Compound; Symmetry; Functional; V/N [Å³ per atom]
tetragonal SrCaIn2Al2Te8; P422; HSE06; 34.5